Computed values

| Formula | Space group | Case | Theory | Remark | Result |
|---|---|---|---|---|---|
| trigonal ordered ZnS0.5Se0.5 | P3m1, no. 156 | under biaxial strain of +2% in the (0001) plane, other dimensions fixed | HSE06@PBE | - | calculated minimum direct energy gap 2.447 eV |
| InGa3Sb4 | P-43m | -2.25% biaxial strain in the (111) plane, other dimensions held | optB88-vdW | doubtful: it includes the strain energy of another functional's geometry | energy relative to the unstrained structure 10.80 meV/atom |
| tetragonal MnFe2Ni3 | P4/mmm, no. 123 | ε_biax = -0.8% in the (001) plane | LDA | - | N(E) within ~0.2 eV of EF 1.153 states/eV per atom; spin polarisation of the electronic states near the Fermi level -13.44 %; largest local spin magnetic moment μ_spin 2.097 μ_B; energy relative to the unstrained structure 1.441 meV/atom; direction-averaged in-plane stress σip (positive for tension) -3.184 GPa |
| tetragonal Pb4SnSe5 | I4/mmm, no. 139 | ε_biax = -3% in the (001) plane | PET-OMat-S (machine-learned potential) | - | cell volume per atom 28.1 Å^3/atom |